rhombohedral Nb2B (space group R3m, rhombohedral) by rev-vdW-DF2 -> electronic DOS in a window of about ±0.2 eV centered on the Fermi energy 0.780 states/eV per atom
MnCd3Te4 (space group P-43m) by r2SCAN (remark: not the ground state) -> mh* (harmonic average over directions) 0.215 m₀, maximum zone-centre vibrational frequency of the computational cell 181.6 cm⁻¹, maximum site-projected spin moment 4.531 μ_B, mixing energy relative to CdTe and MnTe in the F-43m structure -8.201 meV atom⁻¹
orthorhombic CsK2Br3 (space group Immm, orthorhombic), under 6 GPa by r2SCAN -> longest Br–X distance (X = first-shell neighbor) 3.354 angstrom, volume change -21.38 %
tetragonal Ti4Nb7Mo (space group I4/mmm, tetragonal) by SevenNet-l3i5 (machine-learned potential) -> elastic stiffness constant C44 10.38 GPa, ν_VRH 0.451, longitudinal acoustic velocity (polycrystalline average) 4.783 km/s, transverse sound velocity vt of the polycrystalline aggregate 1.431 km/s, θD^el 186.7 K
trigonal Ni2AuSn2 (space group P3m1, trigonal) by HSE06 -> heat of formation -0.24 eV atom⁻¹
orthorhombic NiZnAl (space group Imma, orthorhombic) by PBEsol -> electronic DOS in a window of about ±0.2 eV centered on the Fermi energy 0.363 states/eV per atom, shear modulus (VRH average) 64.10 GPa, VRH-averaged elastic modulus E 163.2 GPa, ν_VRH 0.273, longitudinal acoustic velocity (polycrystalline average) 5.988 km/s, transverse sound velocity vt of the polycrystalline aggregate 3.346 km/s
tetragonal CaLiSn (space group I4/mmm, tetragonal), lattice parameters set to CaLiBi values by HSE06 -> min. optical phonon freq. at Γ (imag. as negative) 68.99 cm⁻¹
tetragonal K2MgCdP2 (space group P-4m2, tetragonal) by PBEsol -> shear modulus (VRH average) 21.00 GPa, VRH-averaged elastic modulus E 51.91 GPa, elastic stiffness constant C11 78.31 GPa, elastic stiffness constant C12 10.72 GPa, elastic stiffness constant C13 18.39 GPa
Zr6Ta3Ir2Rh (space group Cmmm), +2.25% biaxial strain in the (100) plane by r2SCAN (remark: without LO-TO splitting) -> ω_max(Γ) 207 cm⁻¹
rhombohedral InGaY2N4 (space group R3m, rhombohedral), uniaxial strain ε = +1.2% along [11-20] by PBEsol (remark: doubtful) -> average high-frequency dielectric constant 7.790, polarization-averaged long-wavelength refractive index 2.791
monoclinic GeS2 (germanium(IV) sulfide) (space group P21/c, monoclinic), lattice parameters set to SiS2 values by LDA -> calculated energy band gap 1.83 eV; vs expt.: unstrained GeS2 (amorphous): optical gap = 3.07 eV
Li2TlBiO4 (space group I-42m) by r2SCAN -> average volume per atom 13.1 Å^3/atom